Calculations on a Mg-on-B substitution in c-boron nitride (charge 0, spin 1/2, about C3v symmetry, nucleus: N with 3 B at 1.53 Å and 1 Mg at 1.87 Å, with the most spin) with r2SCAN on HSE06 geometries (remark: in a test radical the isotropic part was over 25% off the all-electron value) yield an isotropic ¹⁴N hyperfine coupling a of 21.5 MHz and an axial ¹⁴N hyperfine coupling b (A∥ = a + 2b) of 17.6 MHz. Calculations on HfO2:(Sr,Nb) in the polar Pca2₁ phase, on 3.12% and 6.25% of cation sites respectively (fully relaxed, one Hf29Nb2SrO64 SQS, uniform switching through the tetragonal P4_2/nmc structure) with HSE06 on r2SCAN+rVV10 geometries (remark: not checked against measurements) yield a switching barrier of 59.2 meV per formula unit. With r2SCAN+rVV10, we obtain for Ag_4/TiO2(110) (rutile, clean surface) (most favorable stacked or standing-up configuration) (remark: depends on the slab's thickness) a shortest Ag-Ag distance within the cluster of 2.61 Å, a shortest distance to a surface O atom of 2.21 Å, a net Bader charge on the cluster of 0.87 e, a net Hirshfeld spin moment on the cluster of 0.8 μB and an adhesion energy against the free cluster frozen in this shape (positive if bound) of 2.98 eV. With rev-vdW-DF2, we obtain for the band of the symmetric stretch of H bonded to Hf and Si (mixed with the antisymmetric stretch of H bonded to Hf and Si; 2 modes per cell) at the reacting site after the step O-H* + SiH3(NSi2H6) → O-SiH3* + disilazane on hydroxylated (-111) face of monoclinic-phase HfO2 with singly coordinated OH at 2.3 nm⁻² and bridging OH at 2.3 nm⁻² (A_cell = 1.3 nm²) (remark: such values missed their lab check in r2SCAN+rVV10; the product may have lower forms) a harmonic wavenumber (intensity-weighted mean) of 1284 cm-1. With r2SCAN on HSE06 geometries, we obtain for the Si–vacancy pair in cubic diamond (carbon) (charge +1, spin 1/2, about C2h symmetry, nucleus: C with 4 C at 1.52 to 1.55 Å, 1.52 Å from the atom with the most spin, mean of 4 alike) (remark: in a test radical the isotropic part was over 25% off the all-electron value) an isotropic ¹³C hyperfine coupling a of -4.20 MHz and an axial ¹³C hyperfine coupling b (A∥ = a + 2b) of 2.16 MHz. Calculations on a freestanding ZrO2 membrane with (010) faces and 6 cation layers, derived from the polar oIII polymorph (Pca2_1) (P ∥ c, bare 2×1 slab cell, 2 La-for-Zr substitution(s) and 1 O vacancy per 54 Å², dopants mid-film) with LDA on r2SCAN+rVV10 geometries (remark: not checked against measurements; the doped film is only metastable) yield a solution energy (taking up hexagonal La2O3 and giving off monoclinic ZrO2) of -0.155 eV per La and a magnitude of the change on doping in the vacuum-level step of 0.57 eV. With DD-RSH-CAM, we obtain for Pb on B's site in Al7BN8 in Cm (an ordered alloy) (remark: a charge may not be stable; this method missed its lab check on levels) a zero phonon line (hole capture at charge 0) of 3.43 eV, a relaxation energy (hole capture at charge 0) of 0.96 eV, a mean phonon energy (hole capture at charge 0) of 72 meV, a lower bound on the Huang Rhys factor (hole capture at charge 0) of 13.3, a classical barrier to nonradiative capture (hole capture at charge 0) of 1.59 eV and an emission peak if radiative (hole capture at charge 0) of 2.47 eV. Calculations on the splitting of the silicon model compound SiH2(SiH3)-SiH3 at the Si-Si bond by the F⁻ anion in water (microsolvated by 2 extra waters, 1 mol/L etchant, associative route) with ωB97M-V/SMD//B3LYP-D4 (remark: this method missed its lab check; rough, as its top isn't a saddle) yield a gas-phase electronic part of the Gibbs energy barrier at 25 °C of -41.2 kJ/mol, a continuum solvation part of the Gibbs energy barrier at 25 °C of 77.7 kJ/mol, a zero-point part of the Gibbs energy barrier at 25 °C of 0.0 kJ/mol, a thermal enthalpy part of the Gibbs energy barrier at 25 °C of 2.6 kJ/mol and an entropic (-TΔS) part of the Gibbs energy barrier at 25 °C of 41.6 kJ/mol.